2H-SiC (space group P63mc), +1.5% biaxial strain in the (10-10) plane by GGA-PBEsol -> c 5.126 Å, D_calc 3.135 g/cm³, mean nearest-neighbour (NN) spacing 1.890 Å, smallest first-neighbour distance of silicon 1.890 Å, longest Si–X distance (X = first-shell neighbor) 1.922 Å, relative change in the (10-10) interplanar spacing -0.472 %; vs lab value: unstrained SiC (2H (wurtzite), P63mc): a = 3.08, c = 5.05 Å; unstrained SiC (2H wurtzite, P63mc): density = 3.2 g/cm³ (single crystal, X-ray density, X-ray diffraction)
tetragonal Cu3Au5 (space group I4/mmm), -2.4% uniaxial strain along [110] by GGA-PBEsol -> c 7.743 Å, D_calc 16.26 g/cm³, mean nearest-neighbour (NN) spacing 2.740 Å, smallest first-neighbour distance of copper 2.740 Å, longest Cu–X distance (X = first-shell neighbor) 2.785 Å, average lateral strain 1.089 %
NiO (space group P42/mmc), +2% uniaxial strain along [100] by GGA-PBEsol -> c 4.928 Å, D_calc 6.394 g/cm³, mean nearest-neighbour (NN) spacing 1.864 Å, smallest first-neighbour distance of nickel 1.860 Å, longest Ni–X distance (X = first-shell neighbor) 1.874 Å, average lateral strain -0.462 %; vs lab value: unstrained NiO (bunsenite, Fm-3m): density = 6.898 g/cm³ (298 K)
CoNiIn2 (space group P4/mmm), +1% biaxial strain in the (100) plane by DFT-LDA -> c 6.246 Å, D_calc 10.03 g/cm³, mean nearest-neighbour (NN) spacing 2.650 Å, smallest first-neighbour distance of cobalt 2.647 Å, longest Co–X distance (X = first-shell neighbor) 2.647 Å, relative change in the (100) interplanar spacing -1.440 %
tetragonal ordered FeSe0.25Te0.75 (space group P4mm), -3% uniaxial strain along [100] by PBE+D3(BJ) -> c 12.33 Å, D_calc 7.308 g/cm³, mean nearest-neighbour (NN) spacing 2.483 Å, smallest first-neighbour distance of iron 2.377 Å, longest Fe–X distance (X = first-shell neighbor) 2.581 Å, average lateral strain 1.237 %
Pb2MoWO8 (space group I-4), -1% uniaxial strain along [110] by GGA-PBEsol -> c 11.98 Å, D_calc 7.734 g/cm³, mean nearest-neighbour (NN) spacing 1.922 Å, smallest first-neighbour distance of lead 2.583 Å, longest Pb–X distance (X = first-shell neighbor) 2.629 Å, average lateral strain 0.339 %; vs lab value: unstrained PbMo0.5W0.5O4 (alloy, tungstenian wulfenite (chillagite), I41/a): density = 7.5 g/cm³ (single crystal, natural mineral, specific gravity, W:Mo about 1:1)
trigonal Mg3Li2Au (space group P-3m1), -1.5% biaxial strain in the (10-10) plane by GGA-PBEsol -> c 5.648 Å, D_calc 4.495 g/cm³, mean nearest-neighbour (NN) spacing 2.745 Å, smallest first-neighbour distance of lithium 2.705 Å, longest Li–X distance (X = first-shell neighbor) 3.430 Å, relative change in the (10-10) interplanar spacing 0.825 %
tetragonal RhHgPb4 (space group I422), +1.5% uniaxial strain along [100] by r²SCAN -> c 5.715 Å, D_calc 12.26 g/cm³, mean nearest-neighbour (NN) spacing 3.009 Å, smallest first-neighbour distance of rhodium 2.858 Å, longest Rh–X distance (X = first-shell neighbor) 3.130 Å, average lateral strain -0.543 %